First-principles data

1. In3S4 (space group Fd-3m): BLYP computed bandgap 0.0 eV
2. Pb3Sn2CdS6 (space group C2/m, #12): HSE06 hybrid DFT computed bandgap 0.6 eV
3. Bi2Te3 (space group C2, #5): GW (G0W0@r²SCAN) computed bandgap 0.9 eV; vs observed: Bi2Te3 (Sb2Te3 type): band gap = 0.13 eV (single crystal, 290 K, indirect, nearly intrinsic crystal, optical transmission)
4. VIn3O6 (space group R3), spins alternating (0001) planes: HSE06 hybrid DFT (remark: doubtful: the k-points may have missed a band edge, or a crossing of bands) computed bandgap 1.5 eV
5. Ga2Al2B3As7 (space group R3m), +3% biaxial strain in the (0001) plane: DFT (PBEsol) computed bandgap 0.0 eV
6. Fe2Co5Zn (space group I4/mmm, #139): HSE06 hybrid DFT computed bandgap 0.0 eV
7. PbZn4Te5 (space group R-3m, #166): DFT-LDA computed bandgap 0.0 eV
8. CsRbCdFeH6 (space group P3m1, #156): N12-SX computed bandgap 3.6 eV
9. CaInAlSe4 (space group I-4), +2% biaxial strain in the (100) plane: HSE06 hybrid DFT computed bandgap 3.1 eV
10. Hf4AlC2As (space group P-6m2), on the lattice of Hf4SnC2As: SCAN computed bandgap 0.0 eV
11. Mg2V2O7 (space group P-1), +1% uniaxial strain along [010], other dimensions held: HSE06 hybrid DFT computed bandgap 4.6 eV
12. Ba2PtNiS6 (space group Fm-3m), at 2 GPa: HSE06 hybrid DFT computed bandgap 0.0 eV
13. ordered In0.75Ga0.25As0.5Sb0.5 (space group Pmm2, #25), -1.5% (001) biaxial strain: HSE06 hybrid DFT computed bandgap 0.2 eV
14. SrMgAg5 (space group I-4m2, #119), +1% (001) biaxial strain: r2SCAN meta-GGA computed bandgap 0.0 eV
15. TaTi2S2Se4 (space group P3m1, #156): r²SCAN-L computed bandgap 0.0 eV
16. Ba6W3O14 (space group P3, #143): DFT-LDA computed bandgap 0.0 eV